Calculated properties

formula & symmetry & case & theory & remark & result \\
\hline
(101) face of alpha-cristobalite SiO$_2$ with 2.4 O-bound trimethylsilyl groups and 2.4 OH groups per square nanometre & - & O atom (in a molecule with no bond to the surface; bonded to C and Hf; one of 4 alike) of intact adsorbed Hf(OMe)4, coverage 0.61 per nm² & r2SCAN on r2SCAN+rVV10 geometries & one of several forms of this termination & ground-state q$_{Bader}$(O) -1.24 e; Bader charge on O in the core-hole state, including the charge of the hole -0.70 e; change in adsorbate Bader electron population from the ground state to the core-hole state (overestimates electron transfer) 0.07; initial-state ΔBE(O 1s) range across like atoms (max − min) 0.33 eV \\
Ce(H$_2$P$_2$O$_7$)(H$_2$O)$_7$⁺ (aq) & - & capped square antiprismatic, doublet, ligand bound by 2 phosphoryl O, protonated at phosphoryl O ×2; ligand, in any protonation state: pyrophosphate & ωB97M-V/SMD//B3LYP-D4 with no outer waters & - & intrinsic atomic orbital (IAO) charge of the Ce atom 1.43 e; Σq_IAO over the H$_2$P$_2$O$_7$ ligand -1.36 e; IAO charge per coordinated H2O (avg.) 0.13 e; maximum hydrogen IAO charge 0.440 e; unpaired spin population on the Ce atom 1.01 \\
2H-molybdenum disulfide & - & C dopant on a Mo site (C$_{Mo}$) & HSE06 & - & (0/-1) thermodynamic transition level below the conduction band edge 0.89 eV \\
amorphous GaZnO_x (Ga/Zn = 1/1) & - & O atom (bonded to 3 Ga at 1.89 to 1.94 Å), defect-free, quenched sample 8 & r2SCAN with semicore states & such values missed their lab check; a learned potential made the glass & C_Q (e²qQ/h) of ¹⁷O 6.26 MHz \\
polar orthorhombic Pca21 phase of HfO$_2$ in which strontium replaces 6.25% of the cations, filling consecutive cation planes normal to c one at a time, and 3.12% of the oxygen atoms are removed for charge balance & - & stress-free, Hf30Sr2O62 cell, uniform polarization reversal with the polar and spacer layers swapping roles & LDA & not checked against measurements & polarisation switching barrier 96.3 meV per formula unit; end-point energy difference of the switching path (final minus initial) at fixed dopant arrangement 58.6 meV per formula unit; spontaneous polarization P$_s$ (half the switched charge along c) 49.0 μC cm⁻² \\
diffusion of the interstitial C along the Σ7 (321)[-111] symmetric tilt grain boundary in CsCl-type NiAl & - & - & r²SCAN & not checked against measurements & diffusion barrier along [$\bar{1}$11] 1.10 eV; diffusion barrier along [1$\bar{4}$5] 2.29 eV; migration barrier along the easiest direction, referenced to bulk 0.67 eV; migration barrier in the easiest direction minus the bulk's, plus the segregation energy -1.16 eV \\
the reaction MoHCp(CO)3* → MoHCp(CO)2* + CO* on Mo(110) precovered with 11.4 H per nm² & - & 1.75 nm² cell & harmonic transition-state theory on r2SCAN+rVV10//rev-vdW-DF2 & the same calculation in rev-vdW-DF2 missed its lab check on clean surfaces' barriers; the saddle has no imaginary mode on a rigid slab; DFT didn't follow the whole path; the saddle is mainly another motion than the bond's breaking; may be too fast, as any rise to the separated fragments isn't counted & decadic logarithm of the reactive sticking coefficient at 300 °C in the absence of blocking by the layer 0.0 \\
zircon-type hafnium silicate & - & F dopant on an O site (F$_{O}$), net spin 0 μB at charge +1 and 1 μB at charge 0 & DD-r2SCAN & one charge is never the lowest (negative U) & configuration coordinate displacement ΔQ for the +1/0 transition 4.90 amu^½ Å; largest atom displacement on changing charge state, +1/0 0.71 Å \\
the aqueous cleavage of the Y-O bond of Y(OH)2(H2O)-OY(OH)2(H2O) (a cluster model of Y2O3) by HCl & - & 3 further explicit waters, etchant at 1 mol/L, its parts already together, a path on which the metal first binds the new group & ωB97M-V/SMD//B3LYP-D4 & this method missed its lab check; includes the metal's uptake of water; the metal may hold too few waters; forms with a further bridge, which can be much lower, were left out & relative Gibbs energy ΔG of the intermediate (bond uncleaved, incoming non-water group bound to the metal, 25 °C, separated reactants as zero) -148.6 kJ mol⁻¹; product-complex free energy at 25 °C, referenced to the free reactants -114.0 kJ mol⁻¹ \\
Si$_2$Cl$_6$ adsorbed on NH$_2$/NH$_3$-terminated GaN(0001), 3 NH$_2$ and 1 NH$_3$ per 4 top Ga atoms & - & coverage 0.95 per nm², intact & r2SCAN+rVV10 & the slab has an unscreened polarization field; at best metastable, as a reacted form is lower in r2SCAN+rVV10 & net QTAIM charge of the adsorbate -0.01 e; vacuum level shift ΔE$_{vac}$ due to adsorption -0.06 eV \\
the reaction Ti(N(CH3)2)2Cl2(g) + 4 SiH4(g) → TiSi2(s) + 2 CH3NCH2(g) + 2 SiH3Cl(g) + 6 H2(g) & - & - & optB88-vdW//rev-vdW-DF2 & this method missed its lab check, putting depositions too far uphill & electronic reaction energy ΔE$_r$ 3.09 eV; Gibbs free energy of reaction at 200 °C and 1 bar partial pressure of each gas -0.24 eV; Gibbs free energy of reaction at 300 °C and 1 bar partial pressure of each gas -0.83 eV; Gibbs free energy of reaction at 400 °C and 1 bar partial pressure of each gas -1.44 eV \\
niobium disilicide & P6$_2$22 & self-supporting film (orientation (10$\bar{1}$0), thickness 1.2 nm), 17 atomic layers, both faces Si-terminated and cut 0.66 Å above the next Si layer, 300 K, current along [1-210] & PBEsol on rescaled r2SCAN geometries & not checked against measurements & width-normalised Sharvin conductance G$_{Sh}$/W 3.33 G₀/nm; ballistic conductance per unit cross-sectional area 0.215 ×10¹⁵ S/m²; ballistic conductance per unit area relative to bulk 0.598; conductivity relative to bulk at the same constant relaxation time 0.275 \\
non-crystalline In–Ga–Zn oxide with [In]:[Ga]:[Zn] = 3:2:1 & - & Ga atom (neighbours O at 1.88, 1.94, 1.99, 2.14 and 2.19 Å; H at 1.73 Å; nearest metal In at 2.89 Å; 1.73 Å from the defect) at interstitial H (charge -1; as H on metal; nearest metals Ga at 1.7 Å, Ga at 1.9 Å, Ga at 2.8 Å, Ga at 2.9 Å and In at 3.3 Å) & LAK ΔSCF on r2SCAN geometries & not checked against measurements; a learned potential made the glass; usually not the lowest form at this charge; without the cell's charged background, about 0.2 eV higher per unit of positive charge & core-electron binding energy shift ΔCEBE of Ga 2p from the Ga mean in the defect-free film -0.31 eV \\
polar Pca2₁ Hf$_{0.5}$Zr$_{0.5}$O$_2$ with cation-site Al and anion-site H fractions of 3.12% and 1.56% respectively & - & stress-free, one quasi-random Zr16Hf15AlO63H cell, lowest unconstrained path found for polarization reversal in 32 formula units & LDA & not checked against measurements & polarisation switching barrier 43.6 meV per formula unit \\
monoclinic zirconia & P2$_1$/c & Cl dopant on an O site paired with a Ge dopant on a Zr site (Cl$_{O}$–Ge$_{Zr}$), charge 0, spin 1/2, on the O site with 3 Zr at a mean 2.09 Å, about C1 symmetry, nucleus: Zr with 6 O at 2.05 to 2.24 Å and 1 Cl at 2.44 Å, 4.57 Å from the atom with the most spin & r2SCAN on HSE06 geometries & this charge is never the stable one; the isotropic part is numerically unsure by about 3 MHz; the isotropic part lacks core polarization; in a test radical the isotropic part was over 25% off the all-electron value & isotropic component of the ⁹¹Zr hyperfine tensor -8.91 MHz \\
silicon & - & substitutional Ga dopant paired with a substitutional In dopant (Ga$_{Si}$–In$_{Si}$), net spin 0 μB at charge 0 and 1 μB at charge -1 & r²SCAN & such energies were too low in their lab check & vertical PL energy, conduction band electron captured by the defect at q = 0 0.19 eV; vertical optical transition energy for electron ionization at q = -1 0.50 eV; vertical optical emission energy, defect to valence band, charge -1 before capture 0.28 eV; vertical optical transition energy for hole ionization at q = 0 0.58 eV \\